First-principles data

Ca₂In₂S₅ (P3̄m1, #164) by PET-OMAD-S+D3(BJ) (machine-learned potential) (remark: without LO-TO splitting) => highest-frequency Γ mode without LO–TO splitting 417 cm⁻¹
SrLa3Zn2 (P4/mmm) by PET-OMat-S (machine-learned potential) (remark: without LO-TO splitting) => highest-frequency Γ mode without LO–TO splitting 116 cm⁻¹
CaCuAs (P6̄m2, #187) by SevenNet-0 (machine-learned potential) (remark: without LO-TO splitting) => highest-frequency Γ mode without LO–TO splitting 196 cm⁻¹
CaAuAl (P6̄2m, #189) by PET-OMAD-S (machine-learned potential) (remark: without LO-TO splitting) => highest-frequency Γ mode without LO–TO splitting 269 cm⁻¹
BaHAt (P4/nmm, #129) by DFT-PBEsol (remark: without LO-TO splitting) => highest-frequency Γ mode without LO–TO splitting 773 cm⁻¹
Y3Cu2In3 (P-62m) by PET-OMat-S (machine-learned potential) (remark: without LO-TO splitting) => highest-frequency Γ mode without LO–TO splitting 153 cm⁻¹
La6C2N (C2/m) by PET-OMAD-S (machine-learned potential) (remark: without LO-TO splitting) => highest-frequency Γ mode without LO–TO splitting 356 cm⁻¹
Ta₅VMo₄ (P4/mmm, #123) by SevenNet-0 (machine-learned potential) (remark: without LO-TO splitting) => highest-frequency Γ mode without LO–TO splitting 186 cm⁻¹
FeIrCo₄ (Pmmm, #47) by DFT-PBEsol (remark: not the ground state; without LO-TO splitting) => highest-frequency Γ mode without LO–TO splitting 271 cm⁻¹
CsPbCl₂Br (P4/mbm, #127) by DFT-PBEsol (remark: without LO-TO splitting) => highest-frequency Γ mode without LO–TO splitting 236 cm⁻¹
ZnInF₆ (R3̄, #148) by DFT-PBEsol (remark: without LO-TO splitting) => highest-frequency Γ mode without LO–TO splitting 537 cm⁻¹
Mg₂La₈In (C2/m, #12) by DFT-PBEsol (remark: without LO-TO splitting) => highest-frequency Γ mode without LO–TO splitting 210 cm⁻¹
HfZrMoZn (P4mm, #99) by DFT-PBEsol (remark: without LO-TO splitting) => highest-frequency Γ mode without LO–TO splitting 216 cm⁻¹
Ba₅SSe₄ (Immm, #71) by DFT-PBEsol (remark: without LO-TO splitting) => highest-frequency Γ mode without LO–TO splitting 191 cm⁻¹
Sc₂Mo₂C₃ (C2/m, #12) by PET-OMat-S (machine-learned potential) (remark: without LO-TO splitting) => highest-frequency Γ mode without LO–TO splitting 666 cm⁻¹
Zr₄NiGe (I422, #97) by PET-OMat-S (machine-learned potential) (remark: without LO-TO splitting) => highest-frequency Γ mode without LO–TO splitting 243 cm⁻¹